Q: What does r2SCAN, quasi-harmonic to first order give for ZrSnO4 in Pmmm?
A: The r²SCAN orientation-averaged coefficient of linear thermal expansion at 300 K is 3.3 ×10⁻⁶ K⁻¹, the mean linear CTE (300–1000 K, r2SCAN) is 4.5 ×10⁻⁶ K⁻¹, the Grüneisen γ (300 K, r²SCAN) is 0.79 and the αV BT (300 K, r²SCAN) is 1.98 MPa/K.